DFT results

Within HSE06, Ni6CoPt [#187] (remark: doubtful: the cell isn't fully relaxed) is found to have a formation energy from the elements of -0.10 eV atom⁻¹.
Within r²SCAN+SOC, IrRh2 [I41/amd] (remark: doubtful: it includes the strain energy of another functional's geometry) is found to have a formation energy from the elements of -0.02 eV atom⁻¹.
Within PBEsol, Rb2WClI3Br2 [#8] is found to have a formation energy from the elements of -1.05 eV atom⁻¹.
Mn2Pd6Ag [#12] was studied in r2SCAN (remark: not the ground state), where its formation energy from the elements equals -0.31 eV atom⁻¹.
Rb2TeBr4I2 [#87] was studied in PET-MAD-S 1.6+D3(BJ) (machine-learned potential), where its formation energy from the elements equals -1.31 eV atom⁻¹.
An isolated sheet of alpha-ruthenium(III) iodide [#148] (1-layer) was studied in optB88-vdW, where its formation energy from the elements equals -0.32 eV atom⁻¹.
Nb3Te2Se4 [#1] was studied in r²SCAN+D3(BJ), where its formation energy from the elements equals -0.82 eV atom⁻¹.
MgZrPd2 [#123] was studied in PBEsol, where its formation energy from the elements equals -0.66 eV atom⁻¹.
Within SevenNet-l3i5 (machine-learned potential), Mg3PtPd2 [#123] is found to have a formation energy from the elements of -0.78 eV atom⁻¹.
Within SCAN+rVV10, PoSe3 [#229] (remark: doubtful: it includes the strain energy of another functional's geometry) is found to have a formation energy from the elements of 0.15 eV atom⁻¹.
Within LDA, CsCuTiSe3 [#11] (remark: doubtful: it includes the strain energy of another functional's geometry) is found to have a formation energy from the elements of -1.01 eV atom⁻¹.
Within rev-vdW-DF2, La2GeI2 [#166] is found to have a formation energy from the elements of -1.49 eV atom⁻¹.
HfW2RuO8 [#35] was studied in HSE06 (remark: doubtful: it includes the strain energy of another functional's geometry), where its formation energy from the elements equals -2.09 eV atom⁻¹.
Nb2TiSnS4Se4 [#12] was studied in rVV10, where its formation energy from the elements equals -0.84 eV atom⁻¹.
Within PBEsol, Mg3Sc3Pd2Au [P-62m] is found to have a formation energy from the elements of -0.59 eV atom⁻¹.
Within revTPSS, Cu3Ni3Sb2 [#69] (remark: doubtful: it includes the strain energy of another functional's geometry) is found to have a formation energy from the elements of -0.07 eV atom⁻¹.
ordered Zr2FePtSb1.5As0.5 [#5] was studied in r2SCAN, where its formation energy from the elements equals -0.84 eV atom⁻¹.
ZrPt7Ge2 [#139] was studied in r²SCAN+D3(BJ), where its formation energy from the elements equals -0.73 eV atom⁻¹.
Within LDA, Li3Hg2In3Se8 [#81] (remark: doubtful: it includes the strain energy of another functional's geometry) is found to have a formation energy from the elements of -0.68 eV atom⁻¹.
Within r2SCAN, Ca3Mg3In2 [P-62m] is found to have a formation energy from the elements of -0.26 eV atom⁻¹.
Zr3Ti3NbN7 [#160] was studied in PBEsol, where its formation energy from the elements equals -1.78 eV atom⁻¹.
Within rVV10, an isolated sheet of ordered Hf0.5Ti0.5VSe4 [#12] (1-layer) is found to have a formation energy from the elements of -0.78 eV atom⁻¹.
TiCoGe [#62] was studied in PET-OMat-S (machine-learned potential), where its formation energy from the elements equals -0.62 eV atom⁻¹.
ordered NbPdSi0.5Ge0.5 [#31] was studied in PET-OMat-S (machine-learned potential), where its formation energy from the elements equals -0.60 eV atom⁻¹.
ZnInGeAs3 [#8] was studied in r2SCAN, where its formation energy from the elements equals -0.26 eV atom⁻¹.
Within PBEsol, Ta4W3 [Cm] is found to have a formation energy from the elements of -0.08 eV atom⁻¹.
Within HSE06, Sn3Ge4S3Te4 [#8] is found to have a formation energy from the elements of -0.16 eV atom⁻¹.
Within PET-OMat-S (machine-learned potential), FeCo4Pt5 [#47] is found to have a formation energy from the elements of -0.13 eV atom⁻¹.
ordered LaPd2Zn1.5Hg0.5 [#21] was studied in r²SCAN+SOC (remark: doubtful: it includes the strain energy of another functional's geometry), where its formation energy from the elements equals -0.64 eV atom⁻¹.
TiVSnS6 [#146] was studied in r²SCAN+D3(BJ), where its formation energy from the elements equals -0.97 eV atom⁻¹.
Within PBEsol, YLu2AlLa12O4 [#25] is found to have a formation energy from the elements of -1.21 eV atom⁻¹.
Within GAM, ScAgGa [P63/mmc] (remark: doubtful: it includes the strain energy of another functional's geometry) is found to have a formation energy from the elements of -0.24 eV atom⁻¹.